Calculated properties

LAK on r2SCAN geometries gives an O atom (bonded to 1 In and 2 Ga; to 2 In and 2 Ga without the defect; 1.93 Å from the defect) at an O vacancy (charge +2; the missing O was bonded to 3 In and 1 Ga; nearest metals In at 2.4 Å, In at 2.4 Å, Ga at 2.5 Å, In at 2.6 Å and Ga at 3.1 Å) in amorphous In-Ga oxide (In:Ga = 1:1) (remark: such values missed their lab check; a learned potential made the glass; includes a lasting rearrangement of the glass) a ¹⁷O quadrupolar coupling constant C_Q of 4.12 MHz.